Calculated properties

## Ba3V2O8 (space group R-3m), electrons
r²SCAN + SOC results
thermoelectric power (TEP) at 300 K with doping of 1e+18 per cubic centimetre: -694 μV K⁻¹
thermoelectric power (TEP) at 300 K with doping of 1e+19 per cubic centimetre: -496 μV K⁻¹
thermoelectric power (TEP) at 300 K with doping of 1e+20 per cubic centimetre: -300 μV K⁻¹
thermoelectric power (TEP) at 300 K with doping of 1e+21 per cubic centimetre: -119 μV K⁻¹

## BiN2F5 (space group Immm, orthorhombic), hole transport
r²SCAN + SOC results
remark: The holes are so heavy that they may hop rather than move in bands, which the calculation assumes
thermoelectric power (TEP) at 300 K with doping of 1e+18 per cubic centimetre: 830 μV K⁻¹
thermoelectric power (TEP) at 300 K with doping of 1e+19 per cubic centimetre: 631 μV K⁻¹
thermoelectric power (TEP) at 300 K with doping of 1e+20 per cubic centimetre: 433 μV K⁻¹
thermoelectric power (TEP) at 300 K with doping of 1e+21 per cubic centimetre: 230 μV K⁻¹